First-principles data

We ran ωB97M-V//ωB97X-D3(BJ) on gaseous GeF2(NH2) (name: amidodifluorogermanium) and found that its Ge(4s) character of the attached electron's orbital at the anion's equilibrium geometry is 30 %, its Ge(4p) character of the attached electron's orbital at the anion's equilibrium geometry is 30 %, its N(2p) character of the attached electron's orbital at the anion's equilibrium geometry is 18 %, its F(2p) character of the attached electron's orbital at the anion's equilibrium geometry is 15 % and its r.m.s. radius of the attached electron's orbital in the geometry-optimised anion is 1.8 Å.